formula & case & theory & remark & initial-state O 1s core-level binding energy shift relative to the O average in the defect-free film [eV] & initial-state O 1s core-level binding energy shift relative to the same atom in the defect-free structure [eV] \\
\hline
a-In-Ga-O (cation ratio In:Ga = 1:5) & O atom (neighbours Ga at 1.80 Å (which has 4 O), Ga at 1.82 Å (3 O); 2.64 Å from the defect) at an O vacancy (charge 0; the missing O was bonded to 1 In and 2 Ga; nearest metals Ga at 1.3 Å, Ga at 1.8 Å, In at 2.4 Å, Ga at 3.3 Å and Ga at 3.6 Å) & r2SCAN meta-GGA & not checked against measurements; a learned potential made the glass; with the core hole its sign may differ & -1.02 & -0.56 \\
a-In-Ga-O (cation ratio In:Ga = 2:1) & O atom (bonded to 2 In and 1 Ga; 3.81 Å from the defect) at an O vacancy holding one H (charge +1; as H on metal; the missing O was bonded to 2 In and 1 Ga; nearest metals In at 1.9 Å, Ga at 2.0 Å, In at 2.5 Å, In at 3.4 Å and In at 3.4 Å) & r2SCAN meta-GGA & not checked against measurements; a learned potential made the glass; without the cell's charged background, about 0.2 eV higher per unit of positive charge; with the core hole its sign may differ & 0.03 & -0.03 \\
amorphous Ga-Zn oxide (Ga:Zn = 5:1) & O atom (of a hydroxyl; neighbours Ga at 1.99 Å (which has 5 O), Zn at 2.07 Å (5 O), Zn at 2.16 Å (3 O); H at 0.973 Å; 0.97 Å from the defect) at interstitial H (charge -1; as a hydroxyl; nearest metals Zn at 2.5 Å, Ga at 2.5 Å, Zn at 2.6 Å, Ga at 2.8 Å and Ga at 3.0 Å) & r2SCAN meta-GGA & not checked against measurements; a learned potential made the glass; metals trap two of the electrons; without the cell's charged background, about 0.2 eV higher per unit of positive charge; with the core hole its sign may differ & 0.52 & 1.30 \\
amorphous Ga2O3 & O atom (bonded to 3 Ga; 2.92 Å from the defect) at an O vacancy (charge 0; the missing O was bonded to 3 Ga; nearest metals Ga at 1.4 Å, Ga at 1.5 Å, Ga at 2.3 Å, Ga at 3.3 Å and Ga at 3.3 Å) & r2SCAN meta-GGA & not checked against measurements; a learned potential made the glass; with the core hole its sign may differ & 0.02 & -0.17 \\
a-In-Ga-O (cation ratio In:Ga = 1:1) & O atom (bonded to 4 In; 3.07 Å from the defect) at an O vacancy (charge +2; the missing O was bonded to 2 In and 1 Ga; nearest metals In at 2.3 Å, In at 2.4 Å, Ga at 3.3 Å, In at 3.4 Å and In at 3.6 Å) & r2SCAN meta-GGA & not checked against measurements; a learned potential made the glass; without the cell's charged background, about 0.2 eV higher per unit of positive charge; with the core hole its sign may differ & 0.66 & 0.23 \\
non-crystalline In–Ga–Zn oxide with [In]:[Ga]:[Zn] = 2:1:2 & O atom (bonded to 1 In and 2 Ga; 4.00 Å from the defect) at interstitial H (charge -1; as H on metal; nearest metals Zn at 1.6 Å, Ga at 2.9 Å, In at 3.0 Å, Zn at 3.0 Å and In at 3.5 Å) & r2SCAN meta-GGA & not checked against measurements; a learned potential made the glass; usually not the lowest form at this charge; without the cell's charged background, about 0.2 eV higher per unit of positive charge; with the core hole its sign may differ & 0.15 & -0.26 \\
a-Ga-Zn-O (cation ratio Ga:Zn = 1:2) & O atom (bonded to 3 Zn; 3.07 Å from the defect) at an O vacancy (charge 0; the missing O was bonded to 1 Ga and 3 Zn; nearest metals Zn at 1.7 Å, Zn at 1.8 Å, Zn at 1.9 Å, Ga at 3.0 Å and Zn at 3.2 Å) & r2SCAN meta-GGA & not checked against measurements; a learned potential made the glass; includes a lasting rearrangement of the glass; with the core hole its sign may differ & -0.82 & -0.08 \\
non-crystalline In–Ga–Zn oxide with [In]:[Ga]:[Zn] = 1:2:1 & O atom (bonded to 1 In and 2 Ga; 3.58 Å from the defect) at interstitial H (charge -1; as H on metal; nearest metals Ga at 1.6 Å, Ga at 2.7 Å, Zn at 2.7 Å, Zn at 3.0 Å and Zn at 3.3 Å) & r2SCAN meta-GGA & not checked against measurements; a learned potential made the glass; usually not the lowest form at this charge; without the cell's charged background, about 0.2 eV higher per unit of positive charge; with the core hole its sign may differ & -0.59 & -0.42 \\
non-crystalline In–Ga–Zn oxide with [In]:[Ga]:[Zn] = 3:1:2 & O atom (bonded to 2 In and 1 Zn; 2.14 Å from the defect) at interstitial H (charge -1; as a hydroxyl; nearest metals Zn at 2.6 Å, In at 2.8 Å, Ga at 2.8 Å, In at 2.8 Å and Zn at 2.9 Å) & r2SCAN meta-GGA & not checked against measurements; a learned potential made the glass; it may ionize in a larger cell; metals trap two of the electrons, and in HSE06 such forms are almost never as stable as charge +1; without the cell's charged background, about 0.2 eV higher per unit of positive charge; with the core hole its sign may differ & -0.37 & 0.14 \\
a-In-Zn-O (cation ratio In:Zn = 1:2) & O atom (bonded to 1 In and 3 Zn; 3.93 Å from the defect) at an O vacancy (charge +2; the missing O was bonded to 2 In and 2 Zn; nearest metals Zn at 2.2 Å, In at 2.5 Å, In at 2.6 Å, Zn at 2.7 Å and Zn at 3.1 Å) & r2SCAN meta-GGA & not checked against measurements; a learned potential made the glass; without the cell's charged background, about 0.2 eV higher per unit of positive charge; with the core hole its sign may differ & 0.09 & 0.26 \\
non-crystalline In–Ga–Zn oxide with [In]:[Ga]:[Zn] = 4:2:3 & O atom (bonded to 2 In and 2 Zn; 3.34 Å from the defect) at an O vacancy with one H 2.2 Å away (charge -1; as H on metal; the missing O was bonded to 2 In and 2 Ga; the metals nearest to the vacant site are In at 1.5 Å, Zn at 1.7 Å, In at 2.3 Å, Ga at 2.8 Å and Ga at 3.7 Å) & r2SCAN meta-GGA & not checked against measurements; a learned potential made the glass; metals trap two of the electrons, and in HSE06 such forms are almost never as stable as charge +1; without the cell's charged background, about 0.2 eV higher per unit of positive charge; with the core hole its sign may differ & 0.40 & 0.36 \\
amorphous Ga-Zn oxide (Ga:Zn = 2:1) & O atom (bonded to 2 Ga and 1 Zn; 3.19 Å from the defect) at an O vacancy (charge +2; the missing O was bonded to 2 Ga and 1 Zn; nearest metals Ga at 1.9 Å, Ga at 2.0 Å, Zn at 2.0 Å, Zn at 3.2 Å and Ga at 3.3 Å) & r2SCAN meta-GGA & not checked against measurements; a learned potential made the glass; includes a lasting rearrangement of the glass; without the cell's charged background, about 0.2 eV higher per unit of positive charge; with the core hole its sign may differ & -0.11 & -0.05 \\